r²SCAN predicts that an O vacancy with Mg in place of Hf beside it near the interface of monoclinic HfO2(001) on amorphous SiO2 (0.2 Å into the monoclinic HfO2 from interface 1) (remark: one site in one model; the defect moves or rebonds away from this site; a nearby site is lower; a lower state of another sort isn't counted; not checked against measurements) has a passivation reaction energy (negative if exothermic) exchanging atoms with hcp Mg and hcp Hf (Fermi level at mid-gap of monoclinic HfO2) of 4.51 eV.